Calculated properties

Q: What does r²SCAN give for CuCoLa<sub>2</sub> (Amm2)?
A: The formation enthalpy is -0.02 eV atom⁻¹.

Task: estimate the r²SCAN result for CeLi<sub>2</sub>K<sub>2</sub>O<sub>4</sub> (C2/m).
Answer: formation enthalpy -2.40 eV atom⁻¹

Task: estimate the r²SCAN result for the samarium palladium silicide SmPd2Si (#62).
Answer: formation enthalpy -0.98 eV atom⁻¹

Task: estimate the r²SCAN result for InAu<sub>2</sub>La<sub>3</sub> (P4/mmm).
Answer: formation enthalpy -0.77 eV atom⁻¹

Task: estimate the r²SCAN result for RhTi<sub>6</sub>P<sub>2</sub> (P-62m).
Answer: formation enthalpy -0.90 eV atom⁻¹

Q: What does r²SCAN give for Re<sub>3</sub>La<sub>2</sub>B<sub>7</sub> (Pcca)?
A: The formation enthalpy is -0.53 eV atom⁻¹.

Q: What does r²SCAN give for Cu<sub>2</sub>MgThSi<sub>2</sub> (P-3m1)?
A: The formation enthalpy is -0.49 eV atom⁻¹.

Q: What does r²SCAN give for ZnBiAgF<sub>6</sub> (P-31c)?
A: The formation enthalpy is -2.20 eV atom⁻¹.

Task: estimate the r²SCAN result for Nb4MoGe3 (I4/mcm).
Answer: formation enthalpy -0.49 eV atom⁻¹

Q: What does r²SCAN give for GaIr<sub>5</sub>Hf<sub>2</sub> (Pbam)?
A: The formation enthalpy is -0.90 eV atom⁻¹.

Q: What does r²SCAN give for ZnPd<sub>4</sub>Fe (P4/mmm)?
A: The formation enthalpy is -0.31 eV atom⁻¹.

Q: What does r²SCAN give for Co<sub>3</sub>La<sub>6</sub>Ca (P2<sub>1</sub>/m)?
A: The formation enthalpy is 0.06 eV atom⁻¹.

Task: estimate the r²SCAN result for Pt<sub>3</sub>PdV<sub>2</sub> (Cmmm).
Answer: formation enthalpy -0.52 eV atom⁻¹

Task: estimate the r²SCAN+rVV10 result for NpKH<sub>2</sub>Cl<sub>8</sub> (P-1).
Answer: formation enthalpy -1.54 eV atom⁻¹

Q: What does r²SCAN+U+rVV10 give for Cu2CrCl6 (P-1)?
A: The formation enthalpy is -0.99 eV atom⁻¹.

Q: What does r²SCAN+rVV10 give for AuAg<sub>8</sub>Te<sub>6</sub> (R-3)?
A: The formation enthalpy is -0.01 eV atom⁻¹.

Q: What does r²SCAN+rVV10 give for Au<sub>4</sub>KRbP<sub>2</sub> (I-4m2)?
A: The formation enthalpy is -0.35 eV atom⁻¹.

Q: What does r²SCAN+rVV10 give for InCe<sub>3</sub>Rb<sub>4</sub>Se<sub>8</sub> (R-3m)?
A: The formation enthalpy is -1.74 eV atom⁻¹.

Q: What does r²SCAN give for BiPtPd (C2/m)?
A: The formation enthalpy is -0.19 eV atom⁻¹.

Task: estimate the r²SCAN result for GaIr<sub>2</sub>CaSi (P4/nmm).
Answer: formation enthalpy -0.90 eV atom⁻¹

Task: estimate the r²SCAN+rVV10 result for La4ReBr5 (C2/m).
Answer: formation enthalpy -1.54 eV atom⁻¹

Q: What does r²SCAN give for OsAcCaO<sub>6</sub> (P312)?
A: The formation enthalpy is -2.32 eV atom⁻¹.

Task: estimate the r²SCAN+rVV10 result for ReCs<sub>2</sub>I<sub>2</sub>Cl<sub>4</sub> (I4/mmm).
Answer: formation enthalpy -1.43 eV atom⁻¹

Q: What does r²SCAN+U give for InCo<sub>4</sub>O<sub>8</sub> (Cm)?
A: The formation enthalpy is -1.20 eV atom⁻¹.

Q: What does r²SCAN give for TaNpBa<sub>2</sub>O<sub>6</sub> (C2/m)?
A: The formation enthalpy is -3.31 eV atom⁻¹.

Q: What does r²SCAN+U+rVV10 give for NiSr<sub>2</sub>Br<sub>6</sub> (P2<sub>1</sub>/c)?
A: The formation enthalpy is -1.83 eV atom⁻¹.

Q: What does r²SCAN give for CaNi8In3 (R3m)?
A: The formation enthalpy is -0.09 eV atom⁻¹.

Task: estimate the r²SCAN result for IrZrLiGe (F-43m).
Answer: formation enthalpy -0.83 eV atom⁻¹

Q: What does r²SCAN+rVV10 give for Ga<sub>2</sub>TlRbBr<sub>8</sub> (R-3)?
A: The formation enthalpy is -1.17 eV atom⁻¹.

Task: estimate the r²SCAN result for HgCa<sub>2</sub>SrF<sub>8</sub> (Pmmm).
Answer: formation enthalpy -3.58 eV atom⁻¹

Q: What does r²SCAN give for Zn<sub>3</sub>CuNi<sub>2</sub> (P4/mmm)?
A: The formation enthalpy is -0.20 eV atom⁻¹.

Task: estimate the r²SCAN+rVV10 result for CsY2InSe4 (P-6m2).
Answer: formation enthalpy -1.77 eV atom⁻¹